With OFR2, we obtain for TaWAu₈ in No. 65 a V/N of 16.9 Å^3/atom.